DFT results

According to r2SCAN meta-GGA, ordered In0.2Ga0.2Al0.6Sb [No. 160] has a ρ_calc of 4.769 g/cm³, a mean nearest-neighbour distance of 2.682 Å, a lattice parameter along the a axis of 4.413 Å, a unit-cell edge length c of 54.15 Å and a mean distance between the antimony site and the 4 closest atoms of 2.705 Å.

According to r2SCAN+D3(BJ), Au2Br3Cl [Pm] (at 2 GPa) has a computed band gap of 0.0 eV.

At the HSE06 hybrid DFT level, ordered ZnGe0.5Si0.5As2 [No. 121] shows a mean atomic volume of 22 A^3/atom.

At the r2SCAN meta-GGA level, Ca4TeSI2 [No. 10] shows a mean atomic volume of 30 A^3/atom.